Simulation summary

LC-ωPBE-D3(BJ)/SMD//B3LYP-D4 run on breaking of the In-O bond by aqueous F⁻ in indium silicate modeled as the cluster In(OH)2(H2O)-OSi(OH)3, 3 further explicit waters, etchant at 1 mol/L, an alternative to the lowest path found, a path on which the metal first binds the new group (remark: this method missed its lab check; the metal has fewer neighbors than in many solids, so may react far more easily than its film; the metal may hold too few waters; ωB97M-V's barriers on metals are below measured ones; forms with a further bridge, which can be much lower, were left out) finished: Gibbs energy barrier at 25 °C (largest rise from the reactants or any minimum reached first) = 33.0 kJ/mol